crystal; space group; theory; result
LiV(PO4)F; P-1; r2SCAN+U; volume per atom 10.9 Å³ per atom
YRh2P; Cmcm; r2SCAN meta-GGA; "distance between the nearest rhodium and phosphorus atoms 2.24 Å; distance between the nearest yttrium and rhodium atoms 2.93 Å"
ScTi2Ni4Ge4; Immm; r2SCAN meta-GGA; computed VBM–CBM gap 0.00 eV
CsYbI3; Pnma; r2SCAN+rVV10; "distance between the nearest ytterbium and iodine atoms 3.08 Å; distance between the nearest cesium and iodine atoms 3.82 Å"
lanarkite (Pb2O(SO4)); -; r2SCAN meta-GGA; stiffness coefficient c46 7.0 GPa
Sr2AuP; Fm-3m; r2SCAN+rVV10; formation energy -1.03 eV/atom
ScNiP; Pnma; r2SCAN meta-GGA; "absorption cross section per particle volume (C_abs/V) for a small sphere immersed in water, 400 to 700 nm 13 μm²/μm³; absorption cross section per particle volume (C_abs/V) for a small sphere immersed in water, 700 to 1350 nm 3.4 μm²/μm³"
Pb8Y6OF32; R-3; r2SCAN meta-GGA; CBM effective mass 7.20 m_e
BiMnCr2O8; Cmmm; r2SCAN+U; "Mn local moment -2.45 Bohr magnetons; Cr local moment 2.14 Bohr magnetons"
Sc6PdPt5; Cmmm; r2SCAN meta-GGA; "ω_p 6.21 eV; RMS Fermi velocity 6.91 ×10⁵ m/s; ρ·λ 9.04 ×10⁻¹⁶ Ω m²; minimum plasma frequency 6.09 eV; ω_p,max 6.36 eV; best-axis ρλ 8.73 ×10⁻¹⁶ Ω m²"
YTaN2; R-3m; r2SCAN meta-GGA; "principal component of the electric field gradient at the nitrogen site -0.63 ×10²¹ V/m²; EFG asymmetry (N) 0.00; magnitude of the N quadrupole coupling constant 0.313 MHz; N NQR frequency ν_NQR (highest line) 0.235 MHz"
La2PtAg3; Pmm2; r2SCAN meta-GGA; "distance between nearest silver atoms 2.70 Å; distance between the nearest platinum and silver atoms 2.75 Å; distance between the nearest lanthanum and platinum atoms 3.06 Å; distance between the nearest lanthanum and silver atoms 3.18 Å"
C15H16F3NO4; P-1; HSE06 hybrid DFT; computed VBM–CBM gap 3.43 eV
TiS2; P63/mmc; r2SCAN + SOC; "hole-band spin splitting 0.00 meV; spin-splitting parameter α of the valence band 0.00 eV Å; CB spin splitting 0.00 meV; conduction-band spin-splitting coefficient α 0.00 eV Å"
Sc6MnAl2; P-62m; r2SCAN meta-GGA; "imaginary part of the interband dielectric function at 0.5 eV 44; imaginary part of the interband dielectric function at 0.75 eV 39; imaginary part of the interband dielectric function at 1 eV 35; imaginary part of the interband dielectric function at 1.25 eV 26; imaginary part of the interband dielectric function at 1.5 eV 21; imaginary part of the interband dielectric function at 2 eV 13"
Sc3Ni2RuGa3; P-62m; r2SCAN meta-GGA; "distance between the nearest nickel and gallium atoms 2.56 Å; distance between the nearest ruthenium and gallium atoms 2.59 Å; distance between the nearest scandium and nickel atoms 2.73 Å"
La2PdAl7; P-4m2; r2SCAN meta-GGA; "mean atoms-in-molecules (AIM) basin volume for La 23.4 Å³; mean atoms-in-molecules (AIM) basin volume for Pd 27.5 Å³; mean atoms-in-molecules (AIM) basin volume for Al 18.9 Å³"
MgNi3B; Pm-3m; r2SCAN meta-GGA; "mean atoms-in-molecules (AIM) basin volume for Mg 5.5 Å³; mean atoms-in-molecules (AIM) basin volume for Ni 14.3 Å³; mean atoms-in-molecules (AIM) basin volume for B 7.6 Å³"
NbPt12Al3; P4/mmm; r2SCAN meta-GGA; volume per atom 15.0 Å³ per atom
Li6MnFe(CO3)2(PO4)2; Pm; r2SCAN+U; volume per atom 10.3 Å³ per atom
Fr2AuCl4; P4/mmm; r2SCAN+rVV10; magnitude of m_s(Au) with SOC 0.43 Bohr magnetons
USnCl6; P-31c; r2SCAN+U; CBM effective mass 11.00 m_e
Sr6Pt(CN2)2N3; P21212; r2SCAN meta-GGA; "modulus of rigidity (G) 27.1 GPa; tensile modulus 71.2 GPa; negative ratio of transverse to axial strain 0.31; ρ 4.98 g cm⁻³; B 63.4 GPa; A_U 0.31"
Pr2O3; Ia-3; r2SCAN meta-GGA; bulk modulus B 128 GPa